First-principles data

When the reaction Ti(N(CH3)2)Cl2* → Ti(N(CH3)2)Cl* + Cl* on Si/Ti-terminated Ti5Si3(0001) is calculated with rev-vdW-DF2 (remark: the program warned about an electronic state), the Ti-Cl bond length in the transition state (breaking bond) is 2.96 angstrom, the TS imaginary mode frequency with a frozen slab (absolute value) is 91 cm-1, the net Bader charge of the adsorbate at the transition state is -0.60 e and the zero-point vibrational energy correction to the forward reaction barrier is -0.02 eV.